| Crystal | Case | Functional | Remark | Isotropic ¹H hyperfine coupling (mean over 21 sites) [MHz] | Isotropic ¹H hyperfine coupling (lowest of 21 sites) [MHz] | Isotropic ¹H hyperfine coupling (highest of 21 sites) [MHz] | Scatter (1σ) of the isotropic ¹H hyperfine coupling (over 21 sites) [MHz] | Isotropic ¹H hyperfine coupling (mean over the 3 sites where it's bonded to 1 In and 1 Ga) [MHz] | Isotropic ¹H hyperfine coupling (mean over the 5 sites where it's bonded to 1 In and 1 Zn) [MHz] |
|---|---|---|---|---|---|---|---|---|---|
| a-InGaZnO4 obtained at a quenching rate of 270 K ps⁻¹ | H that isn't a hydroxyl's at an O vacancy holding one H (charge 0; with one electron trapped on metals) | HSE06 on r²SCAN geometries | not checked against measurements; a learned potential made the glass; such forms are almost never the stable ones; some sites may ionize in a larger cell; some sites aren't minima in HSE06; some sites have a separate and much higher structure than the next lower charge's | 44 | 3.0 | 205 | 59 | 81 | 26 |